Cs2PbBrCl2I in Imm2
functional: PBEsol
mean electron mass: 0.26 electron masses

Gd1 O12 Sc5 Te1 in P1, triclinic
functional: r2SCAN
mean electron mass: 1.52 electron masses

Ca2LaNbO6 in I4/m
functional: PBEsol
mean electron mass: 0.93 electron masses

Ca2 F2 Se1 in I4/mmm, tetragonal
functional: r2SCAN+SOC
remark: doubtful
mean electron mass: 0.59 electron masses

Al1 Be1 In1 Se1 Te3 in P1, triclinic
functional: r2SCAN
mean electron mass: 0.20 electron masses

Ag1 Cu1 Se4 Si1 Zn1 in I-4, tetragonal
functional: PBEsol
mean electron mass: 0.09 electron masses

Cl3 Hg1 Li1 in C2/m, monoclinic
functional: HSE06+D3(BJ)
mean electron mass: 0.50 electron masses

NaN3 in I4/mcm
functional: LDA
mean electron mass: 0.93 electron masses

Al6 Sn5 in R-3c, rhombohedral
functional: r2SCAN+rVV10
mean electron mass: 0.19 electron masses

LiYSSe in R3m
functional: LMBJ
mean electron mass: 0.53 electron masses

Br4 Cl1 In3 Na2 in C2/m, monoclinic
functional: r2SCAN
remark: doubtful
mean electron mass: 0.45 electron masses

Rb2P5N in Fmmm
functional: PBEsol
remark: doubtful
mean electron mass: 0.55 electron masses

Br6 Ca2 Cd1 in C2/m, monoclinic
functional: HLE17
mean electron mass: 0.64 electron masses

Cd1 Hg1 Se4 Zn2 in I-42m, tetragonal
functional: PBEsol
mean electron mass: 0.04 electron masses

Mg1 O3 Si1 in P21/m, monoclinic
functional: r2SCAN+D3(BJ)
mean electron mass: 0.45 electron masses

Ag1 In1 Se4 Si1 in I-4, tetragonal
functional: r2SCAN+D3(BJ)
mean electron mass: 0.20 electron masses

Be2Mg2STe3 in Pmm2
functional: MS-PBEl
mean electron mass: 0.38 electron masses

O6 Pb1 Sr2 Ti1 in Fm-3m, cubic
functional: rSCAN
mean electron mass: 0.38 electron masses

F2 N2 O6 Zr1 in P-3m1, trigonal
functional: rVV10
mean electron mass: 0.86 electron masses

S4 Te2 W3 in P1, triclinic
functional: rev-vdW-DF2
mean electron mass: 0.69 electron masses

Cs1 I2 N6 Rb3 in P4, tetragonal
functional: r2SCAN
mean electron mass: 0.71 electron masses

Au1 Br1 O2 Sr2 in R-3m, rhombohedral
functional: PBEsol
mean electron mass: 0.60 electron masses

F2 H3 K5 in C2/m, monoclinic
functional: rev-vdW-DF2
mean electron mass: 0.94 electron masses

F9 Lu1 Sc2 in R-3, rhombohedral
functional: r2SCAN
remark: doubtful
mean electron mass: 6.22 electron masses

Cd2 Mg3 Se6 Zn1 in P1, triclinic
functional: HSE06
mean electron mass: 0.17 electron masses

Cl6 K2 S1 in Fm-3m, cubic
functional: PBEsol
mean electron mass: 0.47 electron masses

Ba2 Ga4 Se3 Te5 in Pm, monoclinic
functional: PBEsol
mean electron mass: 0.27 electron masses

Cd4 Hg1 Se2 Te3 in R3m, rhombohedral
functional: r2SCAN
mean electron mass: 0.05 electron masses

Al1 In2 N4 Sc1 in Cmmm, orthorhombic
functional: LDA
remark: doubtful
mean electron mass: 0.25 electron masses

F6 Ge4 S1 in R3, rhombohedral
functional: r2SCAN+rVV10
mean electron mass: 0.91 electron masses

GeC2O4 in C2/c
functional: r2SCAN+rVV10
remark: doubtful
mean electron mass: 3.83 electron masses

Au1 Br2 Cl1 K4 in P2/m, monoclinic
functional: optB88-vdW
mean electron mass: 0.69 electron masses